Simulation summary

Crystal; Symmetry; Case; Method; Remark; Result
monoclinic Zn3Al2Si3N8; Pm, no. 6; -; HSE12s; -; density of states within about 0.4 eV of the Fermi energy 0.052 states/eV per atom
tetragonal KTl2TaSe4; I-42m, no. 121; -; MACE-MPA-0 (machine-learned potential); -; "C44 2.54 GPa; VRH Poisson's ratio 0.377"
Ti10Ge7; P-31m; Ta substituting for Ti (site 2 of 3), 1 in 20; MACE-MPA-0 (machine-learned potential); -; ΔE_sub 0.56 eV
cubic TiFe4Zn; F-43m, no. 216; Zn-site Ga (Ga_Zn), 1-in-4 replacement; r²SCAN+rVV10; doubtful: it includes the strain energy of another functional's geometry; ΔE_sub -0.60 eV
orthorhombic Ag7Zn2Ga2; Imm2, no. 44; (010) facet, t_film = 17.6 Å; vdW-DF2; -; calculated electronic band gap 0.00 eV
ZrTi3C2Se2; P3m1; -; r²SCAN+D3(BJ); -; E_form -1.31 eV per atom
Fe11Si; Cmmm; -; DFT (r2SCAN); -; net spin moment 2.32 μB/atom
tetragonal ordered Hf0.2Ti0.8C; I4/m, no. 87; (001) facet, t_film = 8.7 Å; r²SCAN+D3(BJ)+SOC; -; density of states within about 0.2 eV of the Fermi energy 0.175 states/eV per atom
tetragonal Ba2Cd; I4/mmm, no. 139; (110) facet, t_film = 8.9 Å; hybrid DFT (HSE06); doubtful: it includes the strain energy of another functional's geometry; E_surf 0.36 J/m^2
tetragonal Pd2AuZn3; P4/mmm, no. 123; -; AM05; doubtful: it includes the strain energy of another functional's geometry; E_form -0.45 eV per atom
orthorhombic CaAgTaS4; Cmcm, no. 63; Ca-site Na (Na_Ca), 1-in-4 replacement; SevenNet-0 (machine-learned potential); -; ΔE_sub 2.30 eV
tetragonal Y5Zn; P4/mmm, no. 123; (101) facet, t_film = 10.2 Å; optPBE-vdW; -; density of states within about 0.2 eV of the Fermi energy 1.533 states/eV per atom
W2Mo3S2Se8; -; W-site Ta (Ta_W) (next to 6 Se) in a sheet, dopant: Ta, 16.7%; DFT (r2SCAN); -; "calculated widest gap in the density of states around EF 1.468 eV; calculated HOMO-LUMO energy gap ΔEHL 0.000 eV"
trigonal ordered ZnS0.25Se0.75; P3m1, no. 156; (11-20) facet, t_film = 9.8 Å; hybrid DFT (HSE06); -; calculated direct band gap 3.099 eV
orthorhombic V2CrW; Imm2, no. 44; -; DFT (PBEsol); doubtful: it relaxed to a cell whose proportions differ from the given one's by over 8%; volume per atom 13.2 Å³ per atom
tetragonal ScCr2Ga4; I4/mmm, no. 139; -; MACE-MPA-0 (machine-learned potential); -; volume per atom 14.9 Å³ per atom
orthorhombic Na2PtS2; Immm, no. 71; (010) facet, t_film = 9.9 Å; hybrid DFT (HSE06); doubtful: it includes the strain energy of another functional's geometry; E_surf 0.52 J/m^2
WC-type niobium mononitride; -; Nb-site Au (Au_Nb), 1-in-27 replacement; hybrid DFT (HSE06); doubtful: the average over energy may be far from the value at the Fermi level itself, and can even change the other way; density of states within about 0.4 eV of the Fermi energy 0.059 states/eV per atom
rhombohedral Sc2CSe; R3m, no. 160; (11-20) facet, t_film = 5.6 Å; DFT (r2SCAN); -; EA 2.63 eV
TiPdNi2Ge2; P4mm; Zn substituting for Ge (next to 4 Ni, 4 Pd and 1 Ti), 1 in 8; DFT (r2SCAN); -; "density of states within about 0.4 eV of the Fermi energy 0.683 states/eV per atom; electron spin polarization in an energy window around EF -8.49 %; M_tot per cell 5.875 μ_B; largest single-site spin moment (m_max) 0.649 μ_B"
triclinic Ga2B2P3Sb; P1, no. 1; P-site Se (Se_P) (site 2 of 6), 1-in-12 replacement; DFT-LDA; -; "calculated widest gap in the density of states around EF 0.484 eV; calculated HOMO-LUMO energy gap ΔEHL 0.000 eV"
tetragonal La2Ni4InGa3; P-4m2, no. 115; neutral antisite Ga on the Ni sublattice (Ga_Ni) (site 2 of 3), 30 atoms/cell; hybrid DFT (HSE06); -; density of states within about 0.4 eV of the Fermi energy 0.537 states/eV per atom
LiO2Cl; -; Cl-site S (S_Cl) in a sheet, 1-in-8 replacement; DFT (r2SCAN); -; M_tot per cell 1 μ_B
ThPtAl; P31m; neutral Th vacancy, 54-atom cell, from the pure elements; PET-OMat-S (machine-learned potential); -; E_f 3.09 eV